Simulation summary

Compound  Symmetry  System  Functional  Lattice constant a [Å]  Lattice constant b [Å]  Lattice constant c [Å]  Mean distance from the doped site to its 4 nearest neighbours [Å]  Change in volume per atom [%]
Cu5Si2S7  P1  As substituting for Si, 1 in 4  r²SCAN  5.264  6.353  8.228  2.306  1.446